Task: estimate the MACE-MPA-0 (machine-learned potential) result for the (11-20) surface of MgNiO2 (R-3m) (7.5 Å film).
Answer: γ$_{surf}$ 1.95 J m-2

Q: What does DFT-LDA give for a neutral In vacancy (site 1 of 4) in In4GaAlAs6 (P1) (36-atom cell)?
A: The average outward displacement of the defect's nearest neighbors is -0.409 Å and the max. displacement of host atoms is 0.462 Å.

Task: estimate the DFT (PBE) result for the (100) surface of NbP (I41md) (10.0 Å film).
Answer: work function Φ 4.62 eV

Task: estimate the PBE+D3 result for the (11$\bar{2}$0) surface of GaAlAs$_{2}$ (P3m1) (8.0-Å-thick slab).
Answer: ionisation energy 5.28 eV

Task: estimate the PBE+D3 result for P substituting for S in zinc-blende ZnS (F-43m) (1 in 16) (remark: doubtful: it includes the strain energy of another functional's geometry).
Answer: substitution energy E$_{sub}$ 2.45 eV

Task: estimate the DFT (PBEsol) result for the (0001) surface of Ni$_{2}$In$_{3}$ (P$\bar{3}$m1) (21.1-Å-thick slab).
Answer: work function Φ 4.24 eV

Task: estimate the DFT (PBEsol) result for the (110) surface of AuCu2Sn3 (C2/m) (4.1 Å film).
Answer: γ$_{surf}$ 0.84 J m-2

Task: estimate the DFT (PBE) result for the (11-20) surface of PdNi (P-6m2) (5.4 Å film).
Answer: density of states within about 0.2 eV of the Fermi energy 1.719 states/eV per atom, DOS spin polarization near E$_{F}$ -77.29 % and highest spin magnetic moment among all atomic sites 0.974 Bohr magnetons